{"compound": "Ag3AuGa4Te8", "space_group": "P2221", "method": "r2SCAN+rVV10", "bulk elastic modulus [GPa]": 51}